DFT results

gas-phase silylation TS for ZrCl$_4$ + SiH$_2$Cl$_2$ → Zr(SiHCl$_2$)Cl$_3$ + HCl, on the singlet potential energy surface by ωB97X-D3(BJ) → Zr-Cl distance (breaking bond) 2.65 Å, Zr-Cl Mayer bond order (breaking bond) 0.49, H-Si distance (breaking bond) 2.04 Å, H-Si Mayer bond order (breaking bond) 0.20, Zr-Si distance (forming bond) 2.76 Å, Zr-Si Mayer bond order (forming bond) 0.58